Q: What does scalar-relativistic LDA give for an isolated pair of neutral Lu and Ir atoms (lowest electronic state found, relative to the separate atoms) (remark: not checked against measurements; lacks spin-orbit coupling, which matters here)?
A: The interaction potential at an internuclear distance of 1.8 Å is -3.874 eV and the interaction potential at an internuclear distance of 2 Å is -6.664 eV.

Task: estimate the scalar-relativistic MP2 result for the Sc–Cr pair (neutral atoms, isolated) (lowest state found, E(AB) − E(A) − E(B)) (remark: not checked against measurements; far from CCSD(T), as second order isn't enough).
Answer: interaction potential at an internuclear distance of 1.1 Å 34.08 eV, interaction potential at an internuclear distance of 1.2 Å 18.45 eV, interaction potential at an internuclear distance of 1.3 Å 9.929 eV and interaction potential at an internuclear distance of 1.4 Å 4.043 eV

Q: What does scalar-relativistic PBE0 give for the Co–Tc pair (neutral atoms, isolated) (lowest state found, E(AB) − E(A) − E(B)) (remark: not checked against measurements)?
A: The interaction potential at an internuclear distance of 1.2 Å is 34.88 eV, the interaction potential at an internuclear distance of 1.3 Å is 19.70 eV, the interaction potential at an internuclear distance of 1.4 Å is 10.95 eV, the interaction potential at an internuclear distance of 1.5 Å is 6.080 eV, the interaction potential at an internuclear distance of 1.6 Å is 3.058 eV and the interaction potential at an internuclear distance of 1.8 Å is 0.098 eV.

Task: estimate the scalar-relativistic ωB97M-V result for an isolated pair of neutral Ca and Cs atoms (lowest electronic state found, relative to the separate atoms) (remark: not checked against measurements).
Answer: interaction potential at an internuclear distance of 0.25 Å 11141.9 eV, interaction potential at an internuclear distance of 0.3 Å 7196.9 eV, interaction potential at an internuclear distance of 0.35 Å 4864.8 eV, interaction potential at an internuclear distance of 0.4 Å 3429.7 eV, interaction potential at an internuclear distance of 0.45 Å 2502.9 eV and interaction potential at an internuclear distance of 0.5 Å 1867.9 eV

Q: What does scalar-relativistic MP2 give for the In–Te pair (neutral atoms, isolated) (lowest state found, E(AB) − E(A) − E(B)) (remark: not checked against measurements)?
A: The interaction potential at an internuclear distance of 1.5 Å is 32.27 eV, the interaction potential at an internuclear distance of 1.6 Å is 20.60 eV, the interaction potential at an internuclear distance of 1.8 Å is 7.350 eV, the interaction potential at an internuclear distance of 2 Å is 1.221 eV, the interaction potential at an internuclear distance of 2.2 Å is -1.457 eV and the interaction potential at an internuclear distance of 2.4 Å is -2.431 eV.

Q: What does scalar-relativistic MP2 give for the O–Ar pair (neutral atoms, isolated) (lowest state found, E(AB) − E(A) − E(B)) (remark: not checked against measurements)?
A: The interaction potential at an internuclear distance of 0.8 Å is 73.75 eV, the interaction potential at an internuclear distance of 0.9 Å is 41.40 eV, the interaction potential at an internuclear distance of 1 Å is 23.36 eV, the interaction potential at an internuclear distance of 1.1 Å is 13.30 eV, the interaction potential at an internuclear distance of 1.2 Å is 7.721 eV and the interaction potential at an internuclear distance of 1.3 Å is 4.676 eV.

Q: What does scalar-relativistic Hartree-Fock give for the Re–Pb pair (neutral atoms, isolated) (lowest state found, E(AB) − E(A) − E(B)) (remark: not checked against measurements; lacks spin-orbit coupling, which matters here)?
A: The interaction potential at an internuclear distance of 1.2 Å is 155.0 eV, the interaction potential at an internuclear distance of 1.3 Å is 104.6 eV, the interaction potential at an internuclear distance of 1.4 Å is 71.65 eV, the interaction potential at an internuclear distance of 1.5 Å is 49.31 eV, the interaction potential at an internuclear distance of 1.6 Å is 33.57 eV and the interaction potential at an internuclear distance of 1.8 Å is 15.28 eV.

Q: What does scalar-relativistic LDA give for an isolated pair of neutral Ne and Rh atoms (lowest electronic state found, relative to the separate atoms) (remark: not checked against measurements)?
A: The interaction potential at an internuclear distance of 1.1 Å is 42.61 eV, the interaction potential at an internuclear distance of 1.2 Å is 26.51 eV, the interaction potential at an internuclear distance of 1.3 Å is 16.36 eV, the interaction potential at an internuclear distance of 1.4 Å is 9.837 eV, the interaction potential at an internuclear distance of 1.5 Å is 5.838 eV and the interaction potential at an internuclear distance of 1.6 Å is 3.427 eV.

Q: What does scalar-relativistic Hartree-Fock give for an isolated pair of neutral Be and Xe atoms (lowest electronic state found, relative to the separate atoms) (remark: not checked against measurements)?
A: The interaction potential at an internuclear distance of 0.4 Å is 901.2 eV, the interaction potential at an internuclear distance of 0.45 Å is 676.2 eV, the interaction potential at an internuclear distance of 0.5 Å is 516.8 eV, the interaction potential at an internuclear distance of 0.6 Å is 310.8 eV, the interaction potential at an internuclear distance of 0.7 Å is 194.4 eV and the interaction potential at an internuclear distance of 0.8 Å is 127.6 eV.

Q: What does scalar-relativistic LDA give for the Si–Te pair (neutral atoms, isolated) (lowest state found, E(AB) − E(A) − E(B)) (remark: not checked against measurements)?
A: The interaction potential at an internuclear distance of 0.25 Å is 7740.3 eV, the interaction potential at an internuclear distance of 0.3 Å is 5159.6 eV, the interaction potential at an internuclear distance of 0.35 Å is 3570.1 eV, the interaction potential at an internuclear distance of 0.4 Å is 2513.5 eV, the interaction potential at an internuclear distance of 0.45 Å is 1817.8 eV and the interaction potential at an internuclear distance of 0.5 Å is 1349.5 eV.

Task: estimate the scalar-relativistic Hartree-Fock result for the H–Ta pair (neutral atoms, isolated) (lowest state found, E(AB) − E(A) − E(B)) (remark: not checked against measurements; lacks spin-orbit coupling, which matters here).
Answer: interaction potential at an internuclear distance of 1 Å 9.938 eV, interaction potential at an internuclear distance of 1.1 Å 5.639 eV, interaction potential at an internuclear distance of 1.2 Å 2.744 eV, interaction potential at an internuclear distance of 1.3 Å 0.794 eV and interaction potential at an internuclear distance of 1.4 Å -0.498 eV

Task: estimate the scalar-relativistic MP2 result for a homonuclear pair of neutral iron atoms in isolation (lowest state found, E(AB) − E(A) − E(B)) (remark: not checked against measurements; less sure, as one determinant describes the pair poorly; far from CCSD(T), as second order isn't enough).
Answer: interaction potential at an internuclear distance of 1.6 Å -9.652 eV

Task: estimate the scalar-relativistic ωB97M-V result for the He–Fe pair (neutral atoms, isolated) (lowest state found, E(AB) − E(A) − E(B)) (remark: not checked against measurements).
Answer: interaction potential at an internuclear distance of 1.2 Å 4.191 eV, interaction potential at an internuclear distance of 1.3 Å 2.981 eV, interaction potential at an internuclear distance of 1.4 Å 2.288 eV, interaction potential at an internuclear distance of 1.5 Å 1.694 eV, interaction potential at an internuclear distance of 1.6 Å 1.315 eV and interaction potential at an internuclear distance of 1.8 Å 0.875 eV

Task: estimate the scalar-relativistic PBE0 result for the Ca–Se pair (neutral atoms, isolated) (lowest state found, E(AB) − E(A) − E(B)) (remark: not checked against measurements).
Answer: interaction potential at an internuclear distance of 1.2 Å 52.15 eV, interaction potential at an internuclear distance of 1.3 Å 34.92 eV, interaction potential at an internuclear distance of 1.4 Å 23.55 eV, interaction potential at an internuclear distance of 1.5 Å 15.71 eV, interaction potential at an internuclear distance of 1.6 Å 9.917 eV and interaction potential at an internuclear distance of 1.8 Å 2.443 eV

Task: estimate the scalar-relativistic ωB97M-V result for the He–Hf pair (neutral atoms, isolated) (lowest state found, E(AB) − E(A) − E(B)) (remark: not checked against measurements).
Answer: interaction potential at an internuclear distance of 0.1 Å 8958.9 eV, interaction potential at an internuclear distance of 0.125 Å 6137.0 eV, interaction potential at an internuclear distance of 0.15 Å 4401.5 eV, interaction potential at an internuclear distance of 0.2 Å 2448.7 eV, interaction potential at an internuclear distance of 0.25 Å 1480.1 eV and interaction potential at an internuclear distance of 0.3 Å 960.6 eV

Task: estimate the scalar-relativistic MP2 result for the Xe–Hf pair (neutral atoms, isolated) (lowest state found, E(AB) − E(A) − E(B)) (remark: not checked against measurements; lacks spin-orbit coupling, which matters here).
Answer: interaction potential at an internuclear distance of 2 Å 7.957 eV, interaction potential at an internuclear distance of 2.2 Å 3.986 eV, interaction potential at an internuclear distance of 2.4 Å 1.956 eV, interaction potential at an internuclear distance of 2.6 Å 0.977 eV, interaction potential at an internuclear distance of 2.8 Å 0.514 eV and interaction potential at an internuclear distance of 3 Å 0.288 eV

Q: What does scalar-relativistic r2SCAN give for the V–Rb pair (neutral atoms, isolated) (lowest state found, E(AB) − E(A) − E(B)) (remark: not checked against measurements)?
A: The interaction potential at an internuclear distance of 0.6 Å is 832.5 eV, the interaction potential at an internuclear distance of 0.7 Å is 507.6 eV and the interaction potential at an internuclear distance of 0.8 Å is 315.1 eV.

Task: estimate the scalar-relativistic MP2 result for the Ti–Zn pair (neutral atoms, isolated) (lowest state found, E(AB) − E(A) − E(B)) (remark: not checked against measurements).
Answer: interaction potential at an internuclear distance of 0.2 Å 11987.6 eV, interaction potential at an internuclear distance of 0.25 Å 7279.9 eV, interaction potential at an internuclear distance of 0.3 Å 4696.2 eV, interaction potential at an internuclear distance of 0.35 Å 3202.9 eV, interaction potential at an internuclear distance of 0.4 Å 2285.6 eV and interaction potential at an internuclear distance of 0.45 Å 1634.7 eV

Q: What does scalar-relativistic LDA give for an isolated pair of neutral He and Nb atoms (lowest electronic state found, relative to the separate atoms) (remark: not checked against measurements)?
A: The interaction potential at an internuclear distance of 1.3 Å is 4.225 eV, the interaction potential at an internuclear distance of 1.4 Å is 2.335 eV, the interaction potential at an internuclear distance of 1.5 Å is 1.181 eV, the interaction potential at an internuclear distance of 1.6 Å is 0.506 eV, the interaction potential at an internuclear distance of 1.8 Å is -0.048 eV and the interaction potential at an internuclear distance of 2 Å is -0.134 eV.

Task: estimate the scalar-relativistic PBE0 result for the As–Hf pair (neutral atoms, isolated) (lowest state found, E(AB) − E(A) − E(B)) (remark: not checked against measurements; lacks spin-orbit coupling, which matters here).
Answer: interaction potential at an internuclear distance of 1 Å 183.3 eV, interaction potential at an internuclear distance of 1.1 Å 116.1 eV, interaction potential at an internuclear distance of 1.2 Å 74.23 eV, interaction potential at an internuclear distance of 1.3 Å 48.01 eV, interaction potential at an internuclear distance of 1.4 Å 30.89 eV and interaction potential at an internuclear distance of 1.5 Å 19.19 eV

Q: What does scalar-relativistic r2SCAN give for the Xe–Bi pair (neutral atoms, isolated) (lowest state found, E(AB) − E(A) − E(B)) (remark: not checked against measurements)?
A: The interaction potential at an internuclear distance of 0.4 Å is 9435.8 eV, the interaction potential at an internuclear distance of 0.45 Å is 6654.5 eV, the interaction potential at an internuclear distance of 0.5 Å is 4854.9 eV, the interaction potential at an internuclear distance of 0.6 Å is 2725.0 eV, the interaction potential at an internuclear distance of 0.7 Å is 1598.9 eV and the interaction potential at an internuclear distance of 0.8 Å is 990.0 eV.

Q: What does scalar-relativistic ωB97M-V give for the Ne–Pt pair (neutral atoms, isolated) (lowest state found, E(AB) − E(A) − E(B)) (remark: not checked against measurements; lacks spin-orbit coupling, which matters here)?
A: The interaction potential at an internuclear distance of 2.6 Å is 0.105 eV and the interaction potential at an internuclear distance of 2.8 Å is 0.054 eV.

Q: What does scalar-relativistic ωB97M-V give for an isolated pair of neutral Fe and Mo atoms (lowest electronic state found, relative to the separate atoms) (remark: not checked against measurements)?
A: The interaction potential at an internuclear distance of 0.25 Å is 11074.8 eV, the interaction potential at an internuclear distance of 0.3 Å is 7194.6 eV, the interaction potential at an internuclear distance of 0.35 Å is 4802.1 eV, the interaction potential at an internuclear distance of 0.4 Å is 3346.8 eV, the interaction potential at an internuclear distance of 0.45 Å is 2392.3 eV and the interaction potential at an internuclear distance of 0.5 Å is 1747.9 eV.

Q: What does scalar-relativistic MP2 give for the B–Pd pair (neutral atoms, isolated) (lowest state found, E(AB) − E(A) − E(B)) (remark: not checked against measurements)?
A: The interaction potential at an internuclear distance of 0.125 Å is 10506.3 eV, the interaction potential at an internuclear distance of 0.15 Å is 7617.3 eV, the interaction potential at an internuclear distance of 0.2 Å is 4503.5 eV, the interaction potential at an internuclear distance of 0.25 Å is 2873.1 eV, the interaction potential at an internuclear distance of 0.3 Å is 1890.0 eV and the interaction potential at an internuclear distance of 0.35 Å is 1283.5 eV.

Task: estimate the scalar-relativistic r2SCAN result for an isolated pair of neutral Ge and In atoms (lowest electronic state found, relative to the separate atoms) (remark: not checked against measurements).
Answer: interaction potential at an internuclear distance of 0.3 Å 9584.0 eV, interaction potential at an internuclear distance of 0.35 Å 6433.4 eV, interaction potential at an internuclear distance of 0.4 Å 4533.2 eV, interaction potential at an internuclear distance of 0.5 Å 2295.4 eV, interaction potential at an internuclear distance of 0.6 Å 1251.2 eV and interaction potential at an internuclear distance of 0.7 Å 742.2 eV

Q: What does scalar-relativistic CCSD(T) give for the P–Ru pair (neutral atoms, isolated) (lowest state found, E(AB) − E(A) − E(B)) (remark: not checked against measurements)?
A: The interaction potential at an internuclear distance of 1.1 Å is 60.92 eV, the interaction potential at an internuclear distance of 1.2 Å is 36.43 eV, the interaction potential at an internuclear distance of 1.3 Å is 21.10 eV, the interaction potential at an internuclear distance of 1.4 Å is 11.41 eV, the interaction potential at an internuclear distance of 1.5 Å is 5.251 eV and the interaction potential at an internuclear distance of 1.6 Å is 1.420 eV.

Task: estimate the scalar-relativistic ωB97M-V result for the Si–Zn pair (neutral atoms, isolated) (lowest state found, E(AB) − E(A) − E(B)) (remark: not checked against measurements).
Answer: interaction potential at an internuclear distance of 1.8 Å 1.412 eV, interaction potential at an internuclear distance of 2 Å -0.052 eV and interaction potential at an internuclear distance of 2.2 Å -0.591 eV

Q: What does scalar-relativistic Hartree-Fock give for the Ne–V pair (neutral atoms, isolated) (lowest state found, E(AB) − E(A) − E(B)) (remark: not checked against measurements)?
A: The interaction potential at an internuclear distance of 0.125 Å is 11310.8 eV, the interaction potential at an internuclear distance of 0.15 Å is 8226.1 eV, the interaction potential at an internuclear distance of 0.2 Å is 4712.8 eV, the interaction potential at an internuclear distance of 0.25 Å is 2936.0 eV, the interaction potential at an internuclear distance of 0.3 Å is 1966.8 eV and the interaction potential at an internuclear distance of 0.35 Å is 1393.1 eV.

Task: estimate the scalar-relativistic PBE0 result for the C–Hf pair (neutral atoms, isolated) (lowest state found, E(AB) − E(A) − E(B)) (remark: not checked against measurements).
Answer: interaction potential at an internuclear distance of 0.5 Å 656.5 eV, interaction potential at an internuclear distance of 0.6 Å 365.2 eV and interaction potential at an internuclear distance of 0.7 Å 209.0 eV

Q: What does scalar-relativistic Hartree-Fock give for the V–Ag pair (neutral atoms, isolated) (lowest state found, E(AB) − E(A) − E(B)) (remark: not checked against measurements)?
A: The interaction potential at an internuclear distance of 0.6 Å is 1011.2 eV, the interaction potential at an internuclear distance of 0.7 Å is 563.9 eV, the interaction potential at an internuclear distance of 0.8 Å is 330.1 eV, the interaction potential at an internuclear distance of 0.9 Å is 202.9 eV, the interaction potential at an internuclear distance of 1 Å is 129.2 eV and the interaction potential at an internuclear distance of 1.1 Å is 84.29 eV.

Q: What does scalar-relativistic Hartree-Fock give for an isolated pair of neutral Cs atoms (lowest electronic state found, relative to the separate atoms) (remark: not checked against measurements)?
A: The interaction potential at an internuclear distance of 0.35 Å is 10671.8 eV, the interaction potential at an internuclear distance of 0.4 Å is 7401.8 eV, the interaction potential at an internuclear distance of 0.45 Å is 5305.6 eV, the interaction potential at an internuclear distance of 0.5 Å is 3871.3 eV, the interaction potential at an internuclear distance of 0.6 Å is 2143.3 eV and the interaction potential at an internuclear distance of 0.7 Å is 1320.4 eV.

Q: What does scalar-relativistic r2SCAN give for the F–Cd pair (neutral atoms, isolated) (lowest state found, E(AB) − E(A) − E(B)) (remark: not checked against measurements)?
A: The interaction potential at an internuclear distance of 0.5 Å is 865.5 eV, the interaction potential at an internuclear distance of 0.6 Å is 479.7 eV, the interaction potential at an internuclear distance of 0.7 Å is 279.8 eV, the interaction potential at an internuclear distance of 0.8 Å is 169.9 eV, the interaction potential at an internuclear distance of 0.9 Å is 105.8 eV and the interaction potential at an internuclear distance of 1 Å is 66.74 eV.